DFT results

PBEsol run on CsSeO4 [I41/amd], neutral Se vacancy, 24-atom cell finished: mean outward shift of the defect site's first shell of neighbours = -0.753 Å, largest shift of a host atom = 1.028 Å
PBE+D3(BJ) run on rhombohedral SiC₃ [#160], (11-20) face, 5.6 Å slab finished: ionization energy = 4.9 eV
r²SCAN run on hexagonal SnMn₃ [#194], (0001) face, 6.5 Å slab (remark: doubtful: it includes the strain energy of another functional's geometry) finished: surface energy = 0.6 J/m2
PBE run on orthorhombic Si₆CGe₅ [#25] finished: lattice constant a = 3.818 Å, lattice constant b = 11.54 Å, lattice constant c = 5.372 Å
r²SCAN run on TiSi2O6 [C222], neutral O vacancy (next to 2 Si), 36-atom cell, from the pure elements finished: defect formation energy = 5.9 eV
PBEsol run on silicon-II, (001) face, 9.8 Å slab finished: mean distance to the nearest neighbour = 2.421 Å, distance between the film's outermost nuclei = 8.764 Å, shortest distance between two atoms = 2.393 Å
PBE run on monoclinic Al₅GaP₆ [#8], neutral Ga_Al center (site 1 of 5), supercell size: 36 atoms finished: mean outward shift of the defect site's first shell of neighbours = 0.005 Å, largest shift of a host atom = 0.011 Å
PBE run on trigonal Zn₅MgO₆ [#157] (remark: doubtful) finished: mean electronic relative permittivity = 4.590, long-wavelength refractive index (mean over directions) = 2.143
r²SCAN run on trigonal ZnCd₅S₃Se₃ [#156], neutral v_Se center (site 2 of 3), 48 atoms per supercell, pure elements as reference finished: defect formation energy = 3.0 eV
PBEsol run on Th2SiGe [Pmc21] finished: bulk modulus = 99 GPa
PBEsol run on rock-salt SnSe [Fm-3m], neutral Sn-on-Se antisite, 32-atom cell (remark: doubtful: the moment doesn't fit the electron count, so bands are partly filled on this k-mesh) finished: net spin moment of the cell = 0.652 μB, largest spin moment on one atom = 0.074 μB
r²SCAN run on monoclinic GaAlLi₂O₄ [#7] finished: density = 3.487 g/cm³, mean distance to the nearest neighbour = 1.826 Å, lattice constant a = 4.951 Å, lattice constant b = 5.330 Å, lattice constant c = 8.006 Å, β of the conventional cell = 128.1 °
PBEsol run on orthorhombic ordered Hf₀.₅Zr₀.₅Si [#26], (010) face, 5.3 Å slab finished: density of states within about 0.2 eV of the Fermi level = 1.025 states/eV per atom
PBE run on hcp copper, (0001) face, 6.4 Å slab finished: mean distance to the nearest neighbour = 2.559 Å, distance between the film's outermost nuclei = 4.174 Å, shortest distance between two atoms = 2.559 Å
vdW-DF-cx run on orthorhombic ordered Sn₀.₅Si₀.₅O₂ [#65], Ag_Si center, sublattice concentration 1/4 (remark: doubtful: the moment doesn't fit the electron count, so bands are partly filled on this k-mesh) finished: net spin moment of the cell = 0.815 μB, largest spin moment on one atom = 0.242 μB
PBEsol run on orthorhombic cobalt tetraboride [#58], (010) face, 5.3 Å slab finished: density of states within about 0.2 eV of the Fermi level = 0.314 states/eV per atom